Computed values

HSE gives interstitial O in β-Si3N4 (space group P63/m) (charge +1, spin 1/2, about C1 symmetry, nucleus: N with 1 O at 1.30 Å and 2 Si at 1.80 Å, with the most spin) a ¹⁴N A-tensor eigenvalue of smallest magnitude of -3.91 MHz, a ¹⁴N HFC principal value A$_{ii}$ (second largest in magnitude) of -5.10 MHz, a ¹⁴N HFC tensor principal value of greatest magnitude of 94.4 MHz and a core contribution to A$_{iso}$(¹⁴N) of -32.6 MHz.